In experiments on unstrained TaNO (P21/c), the band gap is 2.5 eV. anatase-type TaNO (+0.75% biaxial strain in the (001) plane) was studied in B3LYP, where its theoretical band-gap energy equals 2.48 eV.
CuPS3 [P42/mnm] (+1.2% uniaxial strain along [001]) was studied in r²SCAN, where its static relative permittivity equals 8.5.
Within GGA-PBEsol, MnWV4 [F-43m, No. 216] is found to have a softest optical mode frequency at q = 0 (negative if unstable) of 163.9 cm^-1.
MgPb3S2Se2 [R3m, No. 160] was studied in HSEsol, where its volume per atom equals 24.9 Å³ per atom.
Within DSH, Li3NbO4 [I4/mmm] (at 9 GPa) is found to have a theoretical direct band gap of 3.554 eV.
Within SevenNet-l3i5 (machine-learned potential), BaCoCuP2 [I-4m2] is found to have a softest optical mode frequency at q = 0 (negative if unstable) of 85.39 cm^-1.
Within optB88-vdW, Na4SrP2 [R-3m, No. 166] is found to have a ΔE_f of -0.61 eV per atom.
In5N2PAs2 [R3m, No. 160] was studied in LDA, where its volume per atom equals 21.7 Å³ per atom.